When orthorhombic CaTa$_{2}$N$_{4}$ (Ama2, No. 40) is calculated with Boltzmann equation in r2SCAN, the share of the lattice thermal conductivity that is tunnelling between modes at 300 K by the Boltzmann equation in r2SCAN is 3.36 %, the ratio of the best direction's lattice thermal conductivity to the worst's at 300 K by the Boltzmann equation in r2SCAN is 2.40, the lattice thermal conductivity in its worst direction at 300 K by the Boltzmann equation in r2SCAN is 6.95 W/(m K), the mean width of the phonons, as a share of their frequency, at 300 K by the Boltzmann equation in r2SCAN is 1.65 %, the mean lattice thermal conductivity at 300 K by the Boltzmann equation in r2SCAN is 10.19 W/(m K) and the mean lattice thermal conductivity in r2SCAN at 300 K in grains of 20 nm is 4.31 W/(m K).

When Th3WN6 (Cmc21) is calculated with r2SCAN, the electronic permittivity by r2SCAN is 7.01.

We ran Boltzmann equation in r2SCAN on rhombohedral MgHfO$_{3}$ (R3c, No. 161) and found that its share of the lattice thermal conductivity that is tunnelling between modes at 300 K by the Boltzmann equation in r2SCAN is 2.29 %, its ratio of the best direction's lattice thermal conductivity to the worst's at 300 K by the Boltzmann equation in r2SCAN is 1.19, its lattice thermal conductivity in its worst direction at 300 K by the Boltzmann equation in r2SCAN is 11.36 W/(m K), its mean width of the phonons, as a share of their frequency, at 300 K by the Boltzmann equation in r2SCAN is 1.33 % and its mean lattice thermal conductivity in r2SCAN at 300 K is 12.1 W/(m K).

We ran strained cells' levels (r2SCAN, without spin-orbit coupling) on half-Heusler HfPdSn and found that its holes' deformation potential is 2.1 eV.

We ran r2SCAN, for the best-conducting or the mean polarisation on tetragonal MnFeCo$_{2}$ (P4/mmm, No. 123) (remark: above a zero of ε1 at 1.03 eV that is too damped to count) and found that its energy of the lowest plasmon for the best-conducting or the mean polarisation is 7.41 eV.

We ran r2SCAN on tetragonal MgIn$_{2}$Te$_{4}$ (I$\bar{4}$, No. 82) and found that its lattice thermal conductivity along a at 300 K by the Boltzmann equation in r2SCAN is 2.75 W/(m K), its lattice thermal conductivity along b at 300 K by the Boltzmann equation in r2SCAN is 2.75 W/(m K), its lattice thermal conductivity along c at 300 K by the Boltzmann equation in r2SCAN is 3.60 W/(m K), its free path beyond which half of the heat is carried at 300 K by the Boltzmann equation in r2SCAN is 74.2 nm, its mean lattice thermal conductivity with one isotope of each element at 300 K by the Boltzmann equation in r2SCAN is 3.08 W/(m K) and its share of the heat-carrying phonons' scattering that is by four-phonon collisions at 300 K by the Boltzmann equation in r2SCAN is 11.5 %.

When the (0 1 0) surface of monoclinic Bi$_{3}$ScMo$_{2}$O$_{12}$ (C2/c, No. 15) is calculated with r2SCAN, the surface energy is 0.61 J/m².

When cubic LaHfPd$_{6}$ (Fm$\bar{3}$m, No. 225) is calculated with r2SCAN, the energy of formation is -0.83 eV per atom.

When orthorhombic Mg$_{3}$Zr$_{2}$O$_{7}$ (Cmcm, No. 63) is calculated with HSE06, the theoretical least direct gap is 4.63 eV.

When tetragonal BaNd$_{2}$S$_{4}$ (I$\bar{4}$2d, No. 122) is calculated with r2SCAN (remark: 4f levels left out), the theoretical Kane energy of the transition across the least direct gap is 0.10 eV.

When orthorhombic Ba$_{2}$Nb$_{2}$TeO$_{10}$ (Pbca, No. 61) is calculated with r2SCANh, the energy of formation is -2.69 eV per atom.

When rhombohedral Ti$_{2}$Mo$_{3}$ (R$\bar{3}$m, No. 166) is calculated with r2SCAN, the volume is 15.8 Å³ per atom.

We ran r2SCAN+rVV10 on monoclinic Tl$_{2}$Nb$_{3}$Cl$_{9}$ (C2/m, No. 12) and found that its energy of formation is -1.52 eV per atom.

We ran r2SCAN on Ni6SiAs (Cmcm) and found that its theoretical band gap is 0.00 eV.

We ran r2SCAN on rhombohedral Zn$_{3}$BeS$_{4}$ (R3m, No. 160) and found that its lattice thermal conductivity in its best direction at 300 K by the Boltzmann equation in r2SCAN is 19.32 W/(m K).

We ran r2SCAN+rVV10 on the (0 1 0) surface of monoclinic NaMnCl$_{4}$ (P2/c, No. 13) and found that its surface energy is 0.20 J/m².

When rhombohedral SnGe$_{4}$Te$_{4}$Se (R3m, No. 160) is calculated with strained cells' stresses (r2SCAN+rVV10), the longitudinal modulus, as AMSET was given it is 73 GPa.

We ran r2SCAN+U on monoclinic CuFeAu$_{2}$O$_{4}$ (P2/m, No. 10) and found that its volume is 12.1 Å³ per atom.

We ran r2SCAN, with independent particles on tetragonal Ni$_{5}$SnSe$_{2}$ (I4/mmm, No. 139) and found that its film's extinction coefficient k at 193 nm is 1.41 and its film's refractive index n at 193 nm is 1.67.

When orthorhombic Y$_{2}$Zn$_{3}$ (Immm, No. 71) is calculated with r2SCAN, from the Fermi surface, the mean plasma frequency is 4.15 eV.

When monoclinic Ti$_{2}$W$_{2}$C$_{3}$ (C2/m, No. 12) is calculated with Eliashberg theory (on r2SCAN's linear response, with PBEsol's spin-orbit correction), the product of λ and the phonons' mean square energy in r2SCAN, with any correction for spin-orbit coupling is 769 meV² and the logarithmic mean energy of the phonons that couple in r2SCAN, with any correction for spin-orbit coupling is 27.2 meV.

We ran HSE06 on tetragonal LiLaTiO$_{4}$ (P4/nmm, No. 129) and found that its theoretical band gap is 4.05 eV.

When the (21-1) surface of Ti5O (C2/c) is calculated with r2SCAN, the work function is 3.45 eV.

When the (1 1 0) surface of trirutile NiSb$_{2}$O$_{6}$ is calculated with r2SCAN, the ionization potential is 6.88 eV.

We ran HSE06 on triclinic Cu$_{2}$CdZn$_{3}$Ga$_{2}$S$_{8}$ (P1, No. 1) and found that its theoretical band gap is 2.50 eV.

We ran r2SCAN on the (1 0 0) surface of cubic Sc$_{3}$Se$_{3}$S (I4$_{1}$32, No. 214) and found that its work function is 3.87 eV.

We ran Boltzmann equation in PET-MAD, on a structure that the potential relaxed and DFT didn't, with Sr's mass set to 40.1 on monoclinic SrCa$_{5}$O$_{6}$ (C2/m, No. 12) (temperature: 600, mass of: Sr, mass: 40.1) and found that its share of the heat-carrying phonons' scattering that is by four-phonon collisions at 600 K by the Boltzmann equation in a learned potential, with one element's mass changed is 15.6 %, its free path beyond which half of the heat is carried at 600 K by the Boltzmann equation in a learned potential, with one element's mass changed is 9.6 nm, its lattice thermal conductivity along a at 600 K by the Boltzmann equation in a learned potential, with one element's mass changed is 6.04 W/(m K), its lattice thermal conductivity along b at 600 K by the Boltzmann equation in a learned potential, with one element's mass changed is 4.56 W/(m K) and its lattice thermal conductivity along c at 600 K by the Boltzmann equation in a learned potential, with one element's mass changed is 6.27 W/(m K).

We ran r2SCAN on MnPd6Zn5 (Cmmm) and found that its density is 10.02 g/cm³, its energy above competing phases is 7 meV/atom, its cohesive energy is 3.51 eV/atom and its states at Fermi level is 0.20 per eV per atom.

We ran r2SCAN on D03 Ta$_{3}$W and found that its energy of formation is -0.04 eV per atom.

When rhombohedral Dy$_{4}$P$_{3}$ (R$\bar{3}$m, No. 166) is calculated with r2SCAN, the volume is 24.9 Å³ per atom.

When rhombohedral Li$_{2}$Cu$_{3}$Ge (R$\bar{3}$m, No. 166) is calculated with r2SCAN, the redness a* less yellowness b* is -1.6.

We ran r2SCAN on D03 Fe$_{3}$Al and found that its volume is 12.1 Å³ per atom.